First-principles data

1. SnGe3Te4 [Pmmm], (100) surface, ending in half a plane of Ge2Te2 over SnGeTe2: r2SCAN+rVV10 scalar surface stress ½ Tr f (positive if tensile) 0.0 N/m
2. orthorhombic MnTaV [Cmcm, no. 63]: r²SCAN theoretical energy gap 0.00 eV
3. TiNiₓCu₁₋ₓSi (x = 0.25) [Pnma, no. 62], substitutionally disordered alloy: r²SCAN heat of mixing 6.0 meV atom⁻¹, interaction parameter Ω 0.097 eV per shared site, theoretical density 5.70 g/cm³, unit-cell volume increase over the Vegard value 0.1 %
4. Cu2B2SeS3 [C2], F on Se's site: r2SCAN with HSE06 band edges N_unpaired (q = +1) 0.00, N_unpaired (q = 0) 1, N_unpaired (q = -1) 0.00, N_unpaired (q = -2) 1, N_unpaired (q = -3) 0.00